crystal	space group	functional	result
YPdCu2Ga4	R-3m	DFT (r2SCAN)	formation energy -0.42 eV atom⁻¹
Cu5In2S7	C2	DFT (r2SCAN)	shear modulus 24.0 GPa; Young's modulus E 65.4 GPa; negative ratio of transverse to axial strain 0.36; crystallographic density Dx 4.71 g/cm³; K 80.6 GPa; universal elastic anisotropy index 1.3
ordered Hf0.8Ti0.2C	I4/m	DFT (r2SCAN)	Re(ε) at 633 nm 4.0; ε″(633 nm) 15
Na4CuPt3O8	C2/m	DFT (r2SCAN)	calculated electronic band gap Eg with SOC included 0.81 eV
AcCuTh2N4	Cmcm	r²SCAN shifted to the HSE06 gap	n (E ∥ a, λ = 589 nm) 3.19; n (E ∥ b, λ = 589 nm) 3.14; refractive index along the c axis at 589 nm 2.99
KTlSiS3	C2/m	r²SCAN+rVV10	Bader volume averaged over K sites 22.0 Å3; Bader volume averaged over Tl sites 30.6 Å3; Bader volume averaged over Si sites 5.8 Å3; Bader volume averaged over S sites 33.4 Å3
La3Pt2Cu2Ge4	Immm	DFT (r2SCAN)	EFG Vzz (Cu) 4.89 ×10²¹ V/m²; asymmetry parameter of the electric field gradient at Cu 0.50; absolute value of eQV_zz/h at the copper nucleus 26.0 MHz; highest nuclear quadrupole resonance frequency of copper 13.5 MHz
Zn4Al3	C2/m	DFT (r2SCAN)	volume 15.8 Å³ per atom
BaLa2MnN4	Cmcm	DFT (r2SCAN)	Bader volume averaged over Ba sites 26.2 Å3; Bader volume averaged over La sites 19.8 Å3; Bader volume averaged over Mn sites 9.6 Å3; Bader volume averaged over N sites 16.6 Å3
Ca4Mg3Au	P4/mmm	DFT (r2SCAN)	Re(ε) at 633 nm -6.6; ε″(633 nm) 7.4
KAc2AlO5	I4/mcm	DFT (r2SCAN)	r2SCAN gap without SOC 4.58 eV
Sc4V2Ge3C3	C2/c	DFT (r2SCAN)	EFG Vzz (V) 3.51 ×10²¹ V/m²; asymmetry parameter of the electric field gradient at V 0.65; absolute value of eQV_zz/h at the vanadium nucleus 4.42 MHz; highest nuclear quadrupole resonance frequency of vanadium 0.905 MHz